Computed values

compound & symmetry & case & method & remark & result \\
\hline
Ti2AlC & P63/mmc & Ti-site Cd (Cd_Ti) & RPBE on r2SCAN geometries & not checked against measurements & solution energy (against bulk Cd and bulk Ti) 3.57 eV \\
monoclinic Ga2O3 & - & O-O pair (O_i–O_i), charge 0, at a 3-fold site of O, C1 but nearly Cs symmetry, atom: the other of the defect's two O, with 1 O and 1 Ga as neighbours & DFT (r2SCAN) & - & single-atom (Einstein) wavenumber (stiffest axis, with all other atoms held) 696 cm-1; single-atom (Einstein) wavenumber (middle axis, with all other atoms held) 477 cm-1; single-atom (Einstein) wavenumber (softest axis, with all other atoms held) 206 cm-1 \\
Al6Re & Cmcm & 0.2 at.% excess Re & PBEsol + dilute-defect thermodynamics & the same calculation in r2SCAN missed its lab check on diffusion in compounds; a lower path may exist & effective activation energy at 300 °C of diffusion by the Re interstitial, formation plus migration (along c) 2.80 eV \\
excess Mo atom in borophosphosilicate glass with B/Si = 3/14 and P/Si = 2/14 & - & total cell charge 0, mean over cells of the lowest-energy site & DD-PBE0 on r2SCAN geometries & not checked against measurements; the glass is a bond-switching model; an electronic state is unsure & solution energy (against a free Mo atom) -0.79 eV \\
amorphous InGaZnO4 with a low mass density of 4.75 g cm⁻³ & - & H atom (of a hydroxyl; nearest O at 0.967 and 2.42 Å; its O has Ga at 1.88 Å (which has 4 O), In at 2.14 Å (4 O)) at two interstitial H from a split H2 (charge 0; as one H on metal and a hydroxyl; the metals nearest to either H are Zn at 1.9 Å, In at 1.9 Å, Ga at 2.4 Å, In at 2.5 Å and Zn at 3.2 Å) & HSE06 on r2SCAN geometries & such values missed their lab check, which had only other elements; a learned potential made the glass & quadrupole coupling C_Q of ²H 0.298 MHz; field-gradient asymmetry η 0.10 \\
amorphous Ga-Zn oxide (Ga:Zn = 2:1) & - & O atom (bonded to 3 Ga; 3.55 Å from the defect) at interstitial H (charge -1; as H on metal; nearest metals Ga at 1.6 Å, Ga at 2.5 Å, Ga at 2.9 Å, Ga at 3.0 Å and Ga at 3.2 Å) & HSE06 on r2SCAN geometries & such values missed their lab check; a learned potential made the glass; usually not the lowest form at this charge & quadrupole coupling C_Q of ¹⁷O 6.11 MHz \\
amorphous multicomponent oxide with In, Ga and Zn cations in a mole ratio of 2:1:3 & - & In atom (with a share of the trapped electrons; neighbours O at 2.23, 2.25, 2.32 and 2.40 Å; nearest metal Zn at 2.98 Å; 1.75 Å from the defect) at an O vacancy holding one H (charge -1; as H on metal; the missing O was bonded to 2 In and 2 Zn; nearest metals Zn at 1.5 Å, In at 1.7 Å, Zn at 2.1 Å, In at 2.5 Å and In at 3.5 Å) & LAK ΔSCF on r2SCAN geometries & not checked against measurements; a learned potential made the glass; it may ionize in a larger cell; metals trap two of the electrons, and in HSE06 such forms are almost never as stable as charge +1; without the cell's charged background, about 0.2 eV higher per unit of positive charge & core-level In 3d binding-energy shift (relative to its element's mean in the defect-free film) -0.48 eV \\
rhombohedral InGaZnO4 (R3m) with Pb substituting for 25% of the Zn (3.1×10²¹ dopants per cm³) & - & crystalline, Ga and Zn in distinct layers, ordered neutral dopants, lattice constants fixed at pristine r2SCAN values, dopant site symmetry m, SOC neglected & LAK on r2SCAN geometries & not checked against measurements; the host is distorted throughout the cell; one dopant per cell can't show mixed charge states & number of free carriers per dopant in the host's bands 0.00 \\
clean (001)-oriented monoclinic HfO2 surface & - & surface Hf atom (bonded to 4 O, and to 2 F of the adsorbate; 0.9 Å below the adsorbate-free surface's top heavy atom) beside reacted NF3 (split into N (on O) and 3 × F (on Hf)), at a coverage of 0.95/nm² & r2SCAN ΔSCF on r2SCAN+rVV10 geometries & its lab check passed, but had no case like this; the surface is metastable, as it has a lower form; its calibration, in a metal, may not carry over; other products may be lower; less sure for a transition metal in a compound & core-level Hf 4f7/2 binding energy (from the vacuum level of the adsorbate-free surface, calibrated to one measured line) 22.42 eV \\
Si2Cl6 on CoSi(100) with mixed Co/Si termination and an iPr-amd precoverage of 1.3 per nm² & - & 1.56 nm² cell, iPr-amd: N,N'-diisopropylacetamidinate & rev-vdW-DF2 & - & shortest bond from adsorbate Si to surface Co 2.28 Å; shortest bond from adsorbate Cl to surface Co 2.24 Å; longest Cl-Si bond length within the adsorbate 2.37 Å; Si-Si bond length within the adsorbate 2.40 Å \\
(10-14)-oriented MnCl2 surface & - & reaction Mn* + 2 Cl* + THF(g) → Mn vacancy + MnCl2(THF)(g) at a top Mn atom (originally bonded to 5 Cl), in-plane supercell area: 1.58 nm2 & r2SCAN+rVV10 & not checked against measurements & overall reaction energy per atom removed 1.76 eV \\
V_Si near the interface of SiO2 on polar 4H-SiC surfaces (interface model 4) & - & in 4H-SiC, 1.3 Å from C-face SiO2/4H-SiC(000-1) interface 2, site coordinated by 4 C & hybrid DFT (HSE06) & one site in one model; the defect moves or rebonds away from this site; includes a wider rearrangement of the stack; its rebonding leaves an atom further out short of a bond; this method missed its lab check & effective correlation energy U (charge -1) 1.14 eV \\
GaSb & F-43m & gallium recoil atom, PKA coordinated by 4 Sb, 144-atom supercell, 0 K, recoil direction [-1 0.15 0.55], 46° from the direction to a bonded neighbor, impact parameter 1.2 Å with the Sb atom 4.9 Å ahead, single trajectory, PKA energy 24.8 eV & RPBE on r2SCAN geometries & not checked against measurements; the atoms were still rearranging at a trajectory's end & energy stored in the relaxed damage 1.26 eV \\
(10-10)-oriented LaCl3 surface & - & reaction La* + NMe3(g) → La(NMe3)* at a top La atom (originally bonded to 8 Cl), in-plane supercell area: 1.96 nm2 & ωB97M-V//r2SCAN+rVV10 & not checked against measurements & reaction energy of the ligand's uptake -1.11 eV \\
bixbyite In2O3 & - & O-site As (As_O), 1E20 defects/cm3 of charge +3, As shifted off its lattice site (interstitial-like, adjacent vacancy), phonon scattering by carriers not included & PBEsol (partly with r2SCAN force constants) + T-matrix and Boltzmann transport & the same calculation in r2SCAN missed its lab check on dopants that give free carriers & lattice thermal conductivity at 300 K (with only the defect's mass change) 12.5 W/(m K) \\
reaction Rh(acac)(cod)* → Rh(CH3C(O)CHC(CH2)O)(cod)* + H* on Rh(111) precovered with 5.1 O per nm² & - & 1.57 nm² cell, acac: acetylacetonate, cod: 1,5-cyclooctadiene & rev-vdW-DF2 & - & C-H distance in the transition state (breaking bond) 1.45 Å; magnitude of the transition state's imaginary frequency (rigid slab) 725 cm-1; net Bader charge on the adsorbate in the transition state 0.01 e; zero-point correction to the forward barrier -0.13 eV \\